r2SCAN run on BiLa3O14Sn4 (space group #166) (remark: has imaginary modes) finished: most imaginary phonon frequency = -66 cm-1, highest phonon frequency = 711 cm-1
HSE06 with spin–orbit coupling run on B10CaLa2O19 (space group #5), electron transport (remark: The electrons are so heavy that they may hop rather than move in bands, which the calculation assumes) finished: highest power factor over relaxation time (300 K) = 3.3 ×10¹⁰ W/(m K² s), highest power factor over relaxation time (600 K) = 2.7 ×10¹⁰ W/(m K² s), highest power factor over relaxation time (900 K) = 2.3 ×10¹⁰ W/(m K² s)
r2SCAN run on Ag2BaF2S2Sr (space group #99) (remark: signs depend on the cell's orientation) finished: piezoelectric stress coefficient (e15) = -0.26 C/m², piezoelectric stress coefficient (e31) = -0.18 C/m², piezoelectric stress coefficient (e33) = 0.00 C/m²
r2SCAN run on melilite-type Be2GeO7Pr2 finished: formation energy = -3.05 eV per atom
HSE06 with spin–orbit coupling run on NbRhGe (space group F-43m) finished: undoped Seebeck coefficient (900 K) = -299 μV/K
r2SCAN+U run on K2FeF5 (space group Pnma) finished: highest phonon frequency = 578 cm-1, highest longitudinal phonon frequency at gamma = 578 cm-1, mean phonon frequency = 230 cm-1, Debye temperature of the mean phonon frequency = 440 K, widest phonon gap = 78 cm-1, zero point energy = 42.7 meV/atom
HSE06 run on titanite-type CaSi2O5 (space group C2/c) finished: electronic permittivity = 3.02, refractive index = 1.74, birefringence = 0.046, reflectance below the gap = 0.073, electronic polarisability = 7.72 Å³ per formula unit
r2SCAN with spin–orbit coupling run on BiCuMo2O8 (space group #1), p-type transport (remark: The undoped crystal's own electrons and holes change the coefficient by 10 μV/K or more up to 10¹⁸ per cm³ at 600 K and up to 10²⁰ at 900 K, and the second set's often at heavier doping and lower temperature too. Those values, of which some even have their sign reversed, hang on the gap, and on giving electrons and holes the same relaxation time. r2SCAN usually makes a gap too narrow. HSE06 gives these bands a gap of 1.65 eV; The holes are so heavy that they may hop rather than move in bands, which the calculation assumes) finished: Seebeck coefficient at 300 K (doping 1e+18 per cm³) = 727 μV/K, Seebeck coefficient at 300 K (doping 1e+19 per cm³) = 529 μV/K, Seebeck coefficient at 300 K (doping 1e+20 per cm³) = 330 μV/K, Seebeck coefficient at 300 K (doping 1e+21 per cm³) = 134 μV/K
HSE06 with spin–orbit coupling run on Cs2Se3Zr (space group #63), p-type transport finished: Seebeck coefficient at 300 K (doping 1e+18 per cm³) = 563 μV/K, Seebeck coefficient at 300 K (doping 1e+19 per cm³) = 366 μV/K, Seebeck coefficient at 300 K (doping 1e+20 per cm³) = 183 μV/K, Seebeck coefficient at 300 K (doping 1e+21 per cm³) = 42 μV/K
r2SCAN run on Sn2Y (space group #63) finished: superconducting temperature at other mu star (0.10) = 0.72 K, superconducting temperature at other mu star (0.16) = 0.13 K
r2SCAN+U run on AlGaNiO4 (space group #74), at 300 K finished: lattice thermal conductivity (a) = 38 W/(m K), lattice thermal conductivity (b) = 40 W/(m K), lattice thermal conductivity (c) = 40 W/(m K)
r2SCAN run on B3CoV (space group #63) finished: vibrational free energy (50 K) = 93 meV/atom, vibrational free energy (100 K) = 93 meV/atom, vibrational free energy (200 K) = 89 meV/atom, vibrational free energy (298 K) = 80 meV/atom, vibrational free energy (600 K) = 21 meV/atom, vibrational free energy (1000 K) = -109 meV/atom